DFT results

crystal & space group & case & theory & remark & result \\
\hline
monoclinic HfZrO4 & No. 7 & Y_Zr-Al_Hf associate, chemically ordered alloy & HSE & the host may rearrange around Al_Hf–Y_Zr(0) & transition level (2−/0) above E_v 1.49 eV; transition level (2−/0) below E_c 4.10 eV \\
beta-Si3N4 & P63/m & Br on N's site, site 2c at 1/3 2/3 0.25 & r2SCAN with HSE06 band edges & further charges may be stable & double donor level (+/2+) above E_v 2.39 eV; double donor level (+/2+) below E_c 3.38 eV; donor level (0/+) above E_v 3.15 eV; donor ionization energy (0/+) 2.62 eV \\
A-type La2O3 & - & Zr_La-Sr_La associate & HSE & - & binding energy E_b (E_F at midgap, isolated defects minus complex) 0.22 eV; binding energy E_b (E_F at the CBM, isolated defects minus complex) -0.04 eV \\
tetragonal RbAlF4 & No. 127 & (101) face, terminated by a half-occupied layer of F, with a half-occupied layer of F, RbAl, 2 F, 2 F and RbAl beneath & r²SCAN & - & height of occupied surface states above the valence-band maximum (VBM) 0.70 eV; unoccupied surface-state depth (E_c − E_ss) 0.36 eV; direction-averaged surface stress (tensile positive) 0.1 N/m \\
cubic Sc6Al2N & No. 225 & (110) face, terminated by a half-occupied layer of Sc, with Sc2Al2N beneath & r²SCAN & - & surface formation energy 1.57 J/m² \\
rhombohedral Zr2VMo3 & No. 166 & (10-11) face, terminated by a half-occupied layer of Mo, with Zr beneath & r²SCAN & - & direction-averaged surface stress (tensile positive) 2.2 N/m \\
SrGdYO4 & No. 62 & chemically disordered alloy & HSE & - & theoretical VBM–CBM gap 5.18 eV \\
Rh & P63/mmc & (10-10) surface, ending in Rh over 2 Rh & r²SCAN & - & outward displacement of the outermost Rh atoms relative to the slab centre -0.14 Å \\
Ca2TeO5 & C2/c & (100) surface, ending in Ca over 2 O & r²SCAN & - & height of occupied surface states above the valence-band maximum (VBM) 0.16 eV; direction-averaged surface stress (tensile positive) 1.4 N/m \\
orthorhombic Na2S2O6·2H2O & No. 62 & (011) face, O-terminated, with O and Na beneath & r²SCAN & - & outward displacement of the outermost O atoms relative to the slab centre -0.14 Å \\
orthorhombic ErRuSi & No. 62 & (100) face, Er-terminated, with Ru beneath & r²SCAN & - & direction-averaged surface stress (tensile positive) 2.3 N/m \\
tetragonal InAlP2 & No. 115 & v_P & HSE & - & double acceptor level (2−/−) above E_v 2.22 eV; double acceptor level (2−/−) below E_c 0.05 eV \\
Sr2SeCl2 & R-3m & - & r2SCAN+rVV10 & - & volume 30.9 Å³ per atom \\
orthorhombic RbMoO3(IO3) & No. 33 & v_O, Wyckoff position 4a (0.06, 0.52, 0.97) & r2SCAN with HSE06 band edges & further charges may be stable & number of unpaired electrons per defect of charge +2 0.00; number of unpaired electrons per defect of charge +1 1 \\
monoclinic ErMoO4F & No. 14 & v_F & DD-RSH-CAM & further charges may be stable; 4f levels left out & donor level (0/+) above E_v 5.62 eV; donor ionization energy (0/+) 1.35 eV \\
orthorhombic InAlN2 & No. 33 & Al vacancy migration, ion charge: 3, path: the easiest & r2SCAN on a learned potential's paths & - & migration energy ΔE_m 3.18 eV \\
2H-WS2 & P63/mmc & H on S's site & HSE & - & zero-phonon line energy E_ZPL for capture of a hole by the defect with charge -1 1.07 eV; relaxation energy for hole capture in charge state -1 0.20 eV; mean phonon energy E_ph for capture of a hole by the -1 charge state 74 meV; classical barrier height E_b for nonradiative h⁺ capture at q = -1 0.94 eV; vertical emission energy for radiative hole capture by the -1 state 0.87 eV; emission FWHM at 300 K for hole capture in charge state -1 0.30 eV \\
Ca2VO4Cl & Pbcm & N on O's site, site 8e at 0.46 0.23 0.62 & r2SCAN with HSE06 band edges & - & number of unpaired electrons per defect of charge +3 0.00; number of unpaired electrons per defect of charge +2 1; number of unpaired electrons per defect of charge +1 0.00; number of unpaired electrons per defect of charge 0 1; number of unpaired electrons per defect of charge -1 0.00 \\
Y4GaCBi & Cmcm & (110) surface, ending in Ga over Y and, on the other side, ending in C over YBi & r²SCAN & - & average surface formation energy 1.20 J/m²; mean tensile surface stress τ (in-plane average) 0.6 N/m \\
HgBeSe2 & I-42d & Be vacancy & r2SCAN with HSE06 band edges & - & no-phonon line energy for electron trapping by the defect in charge state 0 1.03 eV; reorganization energy for electron capture by the q = 0 defect 1.44 eV; ⟨ħω⟩ (e⁻ capture, initial q = 0) 15 meV; Huang–Rhys factor S (lower bound, electron capture, q = 0) 93.7; classical electron capture barrier for charge state 0 0.03 eV \\
monoclinic Zn(BF4)2 & No. 15 & (010) face, terminated by 2 F, with 2 B (out of B2F4), 4 F (out of B2F4), 2 F and Zn beneath, from the bulk band edges & HSE & - & electron affinity χ 3.31 eV \\
GaN & - & Cd_Ga-Al_Ga associate & r²SCAN & - & acceptor ionization energy (−/0) 0.22 eV \\
triclinic Ba5In5O12 & No. 2 & (010) face, terminated by a half-occupied layer of InO, with BaO beneath & r²SCAN & - & outward displacement of the outermost In atoms relative to the slab centre 0.19 Å; outward displacement of the outermost O atoms relative to the slab centre -0.51 Å \\
monoclinic Ag2SiTe3 & No. 14 & (001) face, Ag-terminated, with Te beneath, from the bulk band edges & r2SCAN+rVV10 & - & valence band maximum below the vacuum level 4.92 eV \\